Calculated properties

1. Ag2Cu (C2/m): r2SCAN+SOC electronic DOS in a window of about ±0.4 eV centered on the Fermi energy 0.281 states/eV per atom
2. AlPt₃ (Pm-3m), Bi incorporated on the Al sublattice, 1/8 substitution: r2SCAN+SOC electronic DOS in a window of about ±0.4 eV centered on the Fermi energy 0.502 states/eV per atom